Task: estimate the r2SCAN+rVV10 result for Rb₃YAc₂S₆ [C2/m].
Answer: nearest neighbours (Y–S) 2.80 Å, nearest neighbours (Ac–S) 2.99 Å and nearest neighbours (Rb–S) 3.32 Å

Task: estimate the r2SCAN shifted to the HSE06 gap result for Na₆CdSi₂ [C2/m].
Answer: refractive index at long wavelengths 4.03, electronic permittivity 16.2, refractive index at 589 nm 2.78, birefringence at long wavelengths 1.197, birefringence at 589 nm 0.328 and onset of direct absorption at 1 per μm 0.74 eV